Computed values

[HSE06 with spin-orbit coupling] Bi15AlO24 [P1]: difference between the minimum direct gap and the fundamental gap (HSE06+SOC) = 0.00 eV